First-principles data

compound	space group	system	theory	remark	electron affinity [eV]	lab value
BaAg2SnS4(010) surface	I222, no. 23	slab thickness = 10.7 Å	LDA	-	4.48	-
β-trigermanium tetranitride(0001) surface	P63/m, no. 176	slab thickness = 6.2 Å	GGA-PBE	-	4.95	-
Sc2CSe(11-20) surface	R3m, no. 160	slab thickness = 5.7 Å	r²SCAN	-	2.68	-
GaAl4Sb5(100) surface	Imm2, no. 44	slab thickness = 8.7 Å	GGA-PBEsol	-	4.19	-
zinc-blende SiGe	F-43m	(110) surface, 7.9 Å film, hydrogen-capped	HSE06@PBE	-	3.06	-
wurtzite cadmium(II) telluride(11-20) surface	P63mc, no. 186	slab thickness = 6.9 Å	r²SCAN	-	3.49	CdTe (F-43m): electron affinity 4.28 eV (p-type)
3R-MoSSe	-	2D sheet, layer count 1	PBE+D3(BJ)	doubtful	4.35	-
InGaS2	-	2D sheet	HSE	doubtful	4.28	-
δ-GaSe	P63mc	sheet, 2 layers	PBEsol+D3(BJ)	-	3.83	GaSe (phase not stated): electron affinity 3.35 eV
YScInN3(100) surface	C2/m, no. 12	slab thickness = 14.7 Å	GGA-PBEsol	-	2.69	-
stishovite (SiO2)	P42/mnm	(100) surface, 12.6 Å film	GGA-PBE	-	3.84	SiO2 (amorphous): electron affinity 0.9 eV (300 K, approximate)
KHgAs	P63/mmc	(11-20) surface, 9.0 Å film	HSEsol	-	2.93	-
KAlF4	I-4m2	(100) surface, 18.3 Å film	GGA-PBE	-	2.78	-
magnesium dicarbide(001) surface	I4/mmm, no. 139	slab thickness = 5.6 Å	HSE06@PBE	-	3.17	-
B1 scandium(III) nitride(001) surface	-	slab thickness = 6.8 Å	PW91	-	3.09	-
NbVO5(010) surface	Cm, no. 8	slab thickness = 7.4 Å	r²SCAN	-	5.03	-
SrNiO2(001) surface	Cmcm, no. 63	slab thickness = 7.4 Å	LDA	-	3.08	-
SrSnS3(010) surface	Pnma, no. 62	slab thickness = 3.9 Å	PBE0@PBE	-	3.16	-
CdZnSe2(010) surface	Cm, no. 8	slab thickness = 10.3 Å	HSE	-	3.70	-
InGaAlP3(11-20) surface	P3m1, no. 156	slab thickness = 7.9 Å	HSE06@PBE	-	3.89	-
β-NaFeO2-type magnesium silicon nitride(100) surface	-	slab thickness = 13.3 Å	LDA	-	2.89	-
r-boron nitride	-	2D sheet, 3 layers thick	TPSS	doubtful	1.20	BN (cubic, F-43m): electron affinity -0.3 eV
SnSb2Te4	-	2D sheet	PBE+D3	-	3.90	-
InAl3N4(010) surface	Cm, no. 8	slab thickness = 8.0 Å	r²SCAN	-	3.58	-